Calculated properties

Calculations on a Zn atom (bonded to 4 O; 2.89 Å from the defect) at interstitial H (charge +1; as a hydroxyl; nearest metals Ga at 2.3 Å, Ga at 2.4 Å, Zn at 2.5 Å, Zn at 2.9 Å and Ga at 3.1 Å) in amorphous In-Ga-Zn oxide (In:Ga:Zn = 1:3:2) with r2SCAN (remark: not checked against measurements; a learned potential made the glass; includes a lasting rearrangement of the glass; without the cell's charged background, about 0.2 eV higher per unit of positive charge; with the core hole its sign may differ) yield a ΔE_B(Zn 1s, initial state) with respect to the pristine-film Zn average of 0.00 eV and a Zn 1s binding energy shift without final-state effects, relative to the same atom in the absence of the defect of 0.11 eV. With r²SCAN with HSE06 band edges, we obtain for a vanadium dopant on an aluminum site in cubic ordered Ga0.25Al0.75P (space group P-43m, No. 215) (atomically ordered alloy) (remark: this method missed its lab check) a q_max (stable charge states) of 1 e and a q_min (lowest stable charge state) of -1 e. With detailed balance with unit sticking on RPBE//rev-vdW-DF2, we obtain for AlH2(CH3) adsorbed on Al-terminated NiAl(100) (remark: the same calculation in rev-vdW-DF2 missed its lab check on binding energies) a base-10 logarithm of the desorption rate constant in s⁻¹ at 200 °C of -6.5, a base-10 logarithm of the desorption rate constant in s⁻¹ at 300 °C of -2.5 and a base-10 logarithm of the desorption rate constant in s⁻¹ at 400 °C of 0.3. With BEEF-vdW + harmonic transition-state theory on rescaled rev-vdW-DF2 geometries and vibrations, we obtain for outward diffusion of N at the Ru(10-11) surface (1.5 N atoms/nm², from its most stable site up to 2.15 Å deep to that on the surface) (remark: the same calculation in rev-vdW-DF2 missed its lab check) a base-10 logarithm of the rate constant in s⁻¹ at 200 °C of 12.1, a base-10 logarithm of the rate constant in s⁻¹ at 300 °C of 12.3 and a base-10 logarithm of the rate constant in s⁻¹ at 400 °C of 12.5.